Formula  Space group  Case  Theory  Remark  CBM depth below vacuum [eV]
wurtzite boron phosphide  -  (11-20) slab, 8.0 Å film  PBE  -  4.55
litharge (lead(II) oxide)  -  2D sheet, 4 layers  revPBE  -  2.36
InScO3  R-3  (0001) slab, 9.6 Å film  PBEsol  -  3.55
4H-Ge  P63/mmc  (0001) surface, 6.7 Å film, hydrogen-capped  HSEsol  -  3.81
zinc-blende Si0.5Ge0.5  -  (110) slab, 7.9 Å film, hydrogen-capped  HSEsol  -  3.17
ordered GeS0.5Se0.5  Cm  (010) slab, 5.8 Å film  RPBE  -  3.99
rubidium carbonate  P6_3/mcm  (10-11) slab, 4.1 Å film  PBE  -  0.77
high-temperature clinoenstatite (magnesium metasilicate)  C2/c  (001) slab, 9.8 Å film  LDA  -  3.36
beta-germanium nitride  -  (0001) slab, 4.7 Å film  PBE  -  5.77
Sb2SeTe2  R3m  2D sheet, 2 layers  HSE06@PBE  doubtful  4.72
ordered ZnS0.5Se0.5  P3m1  (11-20) slab, 9.9 Å film  revPBE+D3(BJ)  -  3.58
InKS2  R-3m  (11-20) slab, 5.8 Å film  PBEsol  -  2.87